Simulation summary

DFT-HSE06 predicts that LaCrCl5F (I4mm) (remark: doubtful: the cell and its end members may not have kept one structure) has an enthalpy of mixing ΔH$_{mix}$ from the Fm-3m end members LaCrF$_{6}$ and LaCrCl$_{6}$ of 8.810 meV per atom.

PBEsol+U gives LaCrCl$_{3}$F$_{3}$ (Fmm2) (remark: doubtful: it includes the strain energy of another functional's geometry) an enthalpy of mixing ΔH$_{mix}$ from the Fm-3m end members LaCrF$_{6}$ and LaCrCl$_{6}$ of 5.012 meV per atom.